First-principles data

LDA gives ZrPtS4 (P2/m) a mean electron effective mass of 0.42 electron masses.
PBEsol predicts that TlInI2 (P4/mmm) has a mean electron effective mass of 0.27 electron masses.
GFN1-xTB (tight binding) gives 2H-WS2 (P63/mmc) ([11-20] axis strained by -2.25%, remaining dimensions unchanged) (remark: doubtful: it relaxed to a cell whose proportions differ from the given one's by over 8%) a mean electron effective mass of 0.78 electron masses.
PBE gives CdZnIn4O8 (F-43m) a mean electron effective mass of 0.18 electron masses.
PBE+D3(BJ) predicts that Sn4S5Se3 (P3m1) (-0.5% isotropic strain within the (0001) plane) (remark: doubtful: the gap is so narrow that the bands may be inverted) has a mean electron effective mass of 0.33 electron masses.
r2SCAN gives MgZnGe2O6 (R3) (in the MgZnSn2O6 lattice) a mean electron effective mass of 0.25 electron masses.
GLLB-SC predicts that GeSiN2O (P21) has a mean electron effective mass of 0.44 electron masses.
PBEsol gives InGaZnO4 (R3m) a mean electron effective mass of 0.19 electron masses. When InGaZnO4 (amorphous) is measured, the electron mass is 0.34 m_e.
PBEsol predicts that NaLi2F3 (I4/mmm) (uniaxial strain ∥ [001]: +2%) has a mean electron effective mass of 0.71 electron masses.
mBJ gives chalcopyrite CdSiAs2 a mean electron effective mass of 0.11 electron masses.
PBE gives Li2TaNbO6 (R3) (remark: doubtful) a mean electron effective mass of 1.43 electron masses.
PBE+D3(BJ) gives W3MoSe4Te3S (Pm) (remark: doubtful) a mean electron effective mass of 0.46 electron masses.